Simulation summary

hybrid DFT (HSE06) run on SrSn2Te3 (010) surface (space group Immm, No. 71), film thickness 9.6 Å finished: electron affinity = 3.27 eV
DFT-PBEsol run on In3P2As (10-10) surface (space group P63mc, No. 186), film thickness 10.9 Å finished: electron affinity = 4.19 eV
hybrid DFT (HSE06) run on CsCaMnCl6 (100) surface (space group C2, No. 5), film thickness 13.8 Å finished: electron affinity = 5.90 eV
DFT-PBEsol run on InGa4AsSb4 (11-20) surface (space group R3m, No. 160), film thickness 6.5 Å finished: electron affinity = 4.66 eV
DFT (LDA) run on Hf4PtS10 (space group C2/m), sheet, 2 layers finished: electron affinity = 5.31 eV
DFT (LDA) run on Sr2CrN3 (001) surface (space group P-1, No. 2), film thickness 18.1 Å finished: electron affinity = 2.75 eV
r²SCAN+D3(BJ)-ATM run on Ga5AlP4As2 (space group Cm), (010) surface, 5.8 Å film finished: electron affinity = 4.96 eV
HSE06+D3(BJ) run on NiTa2S6 (space group C2/m, No. 12), 2D slab, number of layers: 2 (remark: doubtful) finished: electron affinity = 5.57 eV